Calculations on CdAg$_2$SiTe$_4$ in I-42m with PBEsol (remark: without LO-TO splitting) yield a highest-frequency Γ mode without LO–TO splitting of 344 cm⁻¹.
Calculations on Mg$_2$Au$_2$Y in I4/mmm with PBEsol (remark: without LO-TO splitting) yield a highest-frequency Γ mode without LO–TO splitting of 334 cm⁻¹.
With HSE06, we obtain for AlIn$_3$P$_2$As$_2$ in Amm2 (+1.5% uniaxial strain along [001], other dimensions held) (remark: without LO-TO splitting) a highest-frequency Γ mode without LO–TO splitting of 360 cm⁻¹.
With PBEsol, we obtain for AlGa$_4$P$_2$As$_3$ in R3m (remark: without LO-TO splitting) a highest-frequency Γ mode without LO–TO splitting of 414 cm⁻¹.
With r²SCAN, we obtain for AlIn$_4$P$_3$As$_2$ in R3m (remark: without LO-TO splitting) a highest-frequency Γ mode without LO–TO splitting of 433 cm⁻¹.
With HSE06, we obtain for GaAsSSe$_3$ in P1 (remark: without LO-TO splitting) a highest-frequency Γ mode without LO–TO splitting of 398 cm⁻¹.
Calculations on CaMgIn in P4/nmm (at 2 GPa) with HSE06 (remark: without LO-TO splitting) yield a highest-frequency Γ mode without LO–TO splitting of 247 cm⁻¹.
With PBEsol, we obtain for NbRu5Al4 in P4/mmm (remark: without LO-TO splitting) a highest-frequency Γ mode without LO–TO splitting of 356 cm⁻¹.
Calculations on MnFe2Co3 in P4/mmm (+2.4% biaxial strain in the (110) plane, other dimensions held) with MEAM (force field) (remark: without LO-TO splitting) yield a highest-frequency Γ mode without LO–TO splitting of 266 cm⁻¹.
With SevenNet-l3i5 (machine-learned potential), we obtain for W3Cr in Cmmm (remark: without LO-TO splitting) a highest-frequency Γ mode without LO–TO splitting of 267 cm⁻¹.
Calculations on Hg$_2$Ge$_2$Sb$_3$As in C2 with PET-OMat-S (machine-learned potential) (remark: without LO-TO splitting) yield a highest-frequency Γ mode without LO–TO splitting of 222 cm⁻¹.
Calculations on LiLa2CuO2S2 in P-4m2 (-0.8% biaxial strain in the (100) plane) with r²SCAN (remark: without LO-TO splitting) yield a highest-frequency Γ mode without LO–TO splitting of 489 cm⁻¹.
With r²SCAN, we obtain for AlB2-type scandium diboride (+1.6% biaxial strain in the (0001) plane, other dimensions held) (remark: without LO-TO splitting) a highest-frequency Γ mode without LO–TO splitting of 729 cm⁻¹.
Calculations on Ga$_3$Ir$_2$Ti$_3$ in P-62m with PET-OMAD-S (machine-learned potential) (remark: without LO-TO splitting) yield a highest-frequency Γ mode without LO–TO splitting of 309 cm⁻¹.
With N12, we obtain for KNa4CuO2Se in P4/mmm (+3% uniaxial strain along [001], other dimensions held) (remark: without LO-TO splitting) a highest-frequency Γ mode without LO–TO splitting of 619 cm⁻¹.
Calculations on Lu3TlC in Pm-3m (on the lattice of La3TlC) with PBEsol (remark: without LO-TO splitting) yield a highest-frequency Γ mode without LO–TO splitting of 239 cm⁻¹.
With r²SCAN, we obtain for BaRu2Sb2 in I4/mmm (remark: without LO-TO splitting) a highest-frequency Γ mode without LO–TO splitting of 242 cm⁻¹.
With r²SCAN, we obtain for InLiMg$_2$Se$_4$ in Cm (remark: without LO-TO splitting) a highest-frequency Γ mode without LO–TO splitting of 365 cm⁻¹.
With vdW-DF2, we obtain for Pd$_2$PtTi in P4/mmm (on the lattice of HfPtPd2) (remark: without LO-TO splitting) a highest-frequency Γ mode without LO–TO splitting of 158 cm⁻¹.
With PBEsol, we obtain for Ti$_2$ZrHfSi$_4$ in Pm (remark: without LO-TO splitting) a highest-frequency Γ mode without LO–TO splitting of 437 cm⁻¹.
Calculations on NiSr$_2$BaO$_4$ in C2/c (at 5 GPa) with PBEsol (remark: without LO-TO splitting) yield a highest-frequency Γ mode without LO–TO splitting of 645 cm⁻¹.
With PBEsol, we obtain for La$_2$BaSe$_4$ in Fd-3m (remark: without LO-TO splitting) a highest-frequency Γ mode without LO–TO splitting of 181 cm⁻¹.
Calculations on Al$_3$InP$_3$Sb in Pmm2 (-3% biaxial strain in the (001) plane) with HSE06 (remark: without LO-TO splitting) yield a highest-frequency Γ mode without LO–TO splitting of 457 cm⁻¹.
Calculations on TaGeAs in I4mm with PET-OMat-S (machine-learned potential) (remark: without LO-TO splitting) yield a highest-frequency Γ mode without LO–TO splitting of 228 cm⁻¹.